With HSE06, we obtain for α-arsenic triselenide a calculated minimum direct band gap of 2.25 eV and a calculated E_g (with SOC) of 1.98 eV. Measurements on it find an optical gap of 2.0 eV (monoclinic, single crystal, 10 K, direct-transition fit to absorption edge). Measurements on As2Se3 (phase not stated) find a smallest direct gap of 2.0 eV (single crystal, 300 K, optical absorption). Calculations on Dion–Jacobson rubidium calcium tantalate with HSE06 yield a calculated minimum direct band gap of 4.10 eV. With HSE06, we obtain for rock-salt magnesium selenide a calculated minimum direct band gap of 3.52 eV. Experimentally, MgSe (zinc blende, F-43m) has a band gap of 4.05 eV (300 K). With HSE06, we obtain for pyrochlore yttrium dititanate a calculated minimum direct band gap of 4.52 eV and a calculated E_g (with SOC) of 4.50 eV.